DFT-PBEsol run on hexagonal CuRu3 (P-6m2) finished: direction-averaged resistivity scaling figure of merit (ρ0λ) = 6.376 10⁻¹⁶ Ω m², basal-plane ρλ = 5.468 10⁻¹⁶ Ω m², ρλ product along [001] = 9.544 10⁻¹⁶ Ω m², Voigt-Reuss-Hill Poisson ratio ν_VRH = 0.289, polycrystalline longitudinal sound velocity = 6.273 km/s, vt (polycrystal) = 3.416 km/s
DFT-PBEsol run on rhombohedral Ge2SiTa (R-3m) finished: direction-averaged resistivity scaling figure of merit (ρ0λ) = 12.34 10⁻¹⁶ Ω m², basal-plane ρλ = 12.53 10⁻¹⁶ Ω m², ρλ product along [001] = 11.98 10⁻¹⁶ Ω m², Voigt-Reuss-Hill Poisson ratio ν_VRH = 0.303, polycrystalline longitudinal sound velocity = 4.595 km/s, vt (polycrystal) = 2.442 km/s
DFT-PBEsol run on rhombohedral CNbZr (R3m) finished: direction-averaged resistivity scaling figure of merit (ρ0λ) = 10.92 10⁻¹⁶ Ω m², basal-plane ρλ = 12.33 10⁻¹⁶ Ω m², ρλ product along [001] = 8.883 10⁻¹⁶ Ω m², Voigt-Reuss-Hill Poisson ratio ν_VRH = 0.383, polycrystalline longitudinal sound velocity = 5.657 km/s, vt (polycrystal) = 2.464 km/s
DFT-PBEsol run on hexagonal Cu2HfTa (P-6m2) finished: direction-averaged resistivity scaling figure of merit (ρ0λ) = 10.10 10⁻¹⁶ Ω m², basal-plane ρλ = 9.987 10⁻¹⁶ Ω m², ρλ product along [001] = 10.32 10⁻¹⁶ Ω m², Voigt-Reuss-Hill Poisson ratio ν_VRH = 0.378, polycrystalline longitudinal sound velocity = 3.892 km/s, vt (polycrystal) = 1.724 km/s
DFT-PBEsol run on tetragonal TiW2 (I4/mmm) finished: direction-averaged resistivity scaling figure of merit (ρ0λ) = 6.669 10⁻¹⁶ Ω m², basal-plane ρλ = 5.444 10⁻¹⁶ Ω m², ρλ product along [001] = 12.13 10⁻¹⁶ Ω m², Voigt-Reuss-Hill Poisson ratio ν_VRH = 0.370, polycrystalline longitudinal sound velocity = 4.622 km/s, vt (polycrystal) = 2.096 km/s
DFT-PBEsol run on trigonal CHfW (P3m1) finished: direction-averaged resistivity scaling figure of merit (ρ0λ) = 49.99 10⁻¹⁶ Ω m², basal-plane ρλ = 52.70 10⁻¹⁶ Ω m², ρλ product along [001] = 45.32 10⁻¹⁶ Ω m², Voigt-Reuss-Hill Poisson ratio ν_VRH = 0.300, polycrystalline longitudinal sound velocity = 5.164 km/s, vt (polycrystal) = 2.761 km/s
DFT-PBEsol run on trigonal AgCuIrRu (P3m1) finished: direction-averaged resistivity scaling figure of merit (ρ0λ) = 7.283 10⁻¹⁶ Ω m², basal-plane ρλ = 5.891 10⁻¹⁶ Ω m², ρλ product along [001] = 13.80 10⁻¹⁶ Ω m², Voigt-Reuss-Hill Poisson ratio ν_VRH = 0.321, polycrystalline longitudinal sound velocity = 4.947 km/s, vt (polycrystal) = 2.538 km/s
DFT-PBEsol run on tetragonal AlCoIrTi (P4mm) finished: direction-averaged resistivity scaling figure of merit (ρ0λ) = 13.77 10⁻¹⁶ Ω m², basal-plane ρλ = 14.38 10⁻¹⁶ Ω m², ρλ product along [001] = 12.68 10⁻¹⁶ Ω m²
DFT-PBEsol run on tetragonal CuRuTi2 (P4mm) finished: direction-averaged resistivity scaling figure of merit (ρ0λ) = 9.863 10⁻¹⁶ Ω m², basal-plane ρλ = 10.57 10⁻¹⁶ Ω m², ρλ product along [001] = 8.699 10⁻¹⁶ Ω m², Voigt-Reuss-Hill Poisson ratio ν_VRH = 0.315, polycrystalline longitudinal sound velocity = 5.873 km/s, vt (polycrystal) = 3.050 km/s
DFT-r2SCAN run on tetragonal TaTiW2 (P4/mmm) finished: direction-averaged resistivity scaling figure of merit (ρ0λ) = 4.797 10⁻¹⁶ Ω m², basal-plane ρλ = 4.887 10⁻¹⁶ Ω m², ρλ product along [001] = 4.626 10⁻¹⁶ Ω m², Voigt-Reuss-Hill Poisson ratio ν_VRH = 0.370, polycrystalline longitudinal sound velocity = 4.569 km/s, vt (polycrystal) = 2.075 km/s
DFT-PBEsol run on RhCuIn2 (P4/mmm) finished: direction-averaged resistivity scaling figure of merit (ρ0λ) = 11.29 10⁻¹⁶ Ω m², basal-plane ρλ = 13.09 10⁻¹⁶ Ω m², ρλ product along [001] = 8.856 10⁻¹⁶ Ω m², Voigt-Reuss-Hill Poisson ratio ν_VRH = 0.403
DFT-PBEsol run on trigonal CMoNbSi (P3m1) finished: direction-averaged resistivity scaling figure of merit (ρ0λ) = 11.79 10⁻¹⁶ Ω m², basal-plane ρλ = 12.20 10⁻¹⁶ Ω m², ρλ product along [001] = 11.05 10⁻¹⁶ Ω m², Voigt-Reuss-Hill Poisson ratio ν_VRH = 0.355
DFT-PBEsol run on tetragonal AlCo2Ta (P4/mmm) finished: direction-averaged resistivity scaling figure of merit (ρ0λ) = 8.519 10⁻¹⁶ Ω m², basal-plane ρλ = 8.577 10⁻¹⁶ Ω m², ρλ product along [001] = 8.406 10⁻¹⁶ Ω m², Voigt-Reuss-Hill Poisson ratio ν_VRH = 0.299, polycrystalline longitudinal sound velocity = 5.695 km/s, vt (polycrystal) = 3.048 km/s
DFT-PBEsol run on NiS (P63/mmc), on the lattice of NiSe finished: direction-averaged resistivity scaling figure of merit (ρ0λ) = 8.637 10⁻¹⁶ Ω m², basal-plane ρλ = 11.61 10⁻¹⁶ Ω m², ρλ product along [001] = 5.714 10⁻¹⁶ Ω m², second-order elastic constant C11 = 66.06 GPa, second-order elastic constant C12 = 104.5 GPa, second-order elastic constant C13 = 44.10 GPa
DFT-PBEsol run on trigonal CHfNNb (P3m1) finished: direction-averaged resistivity scaling figure of merit (ρ0λ) = 24.94 10⁻¹⁶ Ω m², basal-plane ρλ = 36.91 10⁻¹⁶ Ω m², ρλ product along [001] = 15.13 10⁻¹⁶ Ω m², Voigt-Reuss-Hill Poisson ratio ν_VRH = 0.260, polycrystalline longitudinal sound velocity = 6.821 km/s, vt (polycrystal) = 3.882 km/s
DFT-r2SCAN run on In2PSb (R-3m) finished: direction-averaged resistivity scaling figure of merit (ρ0λ) = 12.31 10⁻¹⁶ Ω m², basal-plane ρλ = 11.51 10⁻¹⁶ Ω m², ρλ product along [001] = 14.30 10⁻¹⁶ Ω m², Voigt-Reuss-Hill Poisson ratio ν_VRH = 0.322, polycrystalline longitudinal sound velocity = 3.939 km/s, vt (polycrystal) = 2.020 km/s